Simulation summary

| Formula | Case | Theory | Remark | Ni 2p3/2 relative binding energy (substrate line set to zero) [eV] |
|---|---|---|---|---|
| bare NiSi (010) substrate (Pnma axes, b < a, c) | surface Ni atom (bonded to 4 Si, and to Cl of the adsorbate; 0.2 Å above the adsorbate-free surface's top heavy atom; one of 2 alike) beside intact adsorbed SiH2Cl2, coverage 0.89 × 10¹⁴ cm⁻² | PBEsol ΔSCF on r²SCAN+rVV10 geometries | its lab check passed, but had no case like this; the thin slab distorts; the surface is metastable, as it has a lower form; at best metastable, as a reacted form is lower | -0.83 |